Simulation summary

crystal  symmetry  theory  V/N [Å^3/atom]
Pb2BaF5I  P4/nmm, tetragonal  PET-OMat-S+D3(BJ) (machine-learned potential)  20.5